Simulation summary

| crystal | theory | work of interfacial separation [J/m2] | shortest film–substrate distance [Å] | contact potential [eV] |
|---|---|---|---|---|
| Cmce Ga(001) on P63/mmc Dy(10-10) | r2SCAN+rVV10 | 2.62 | 2.85 | 0.732 |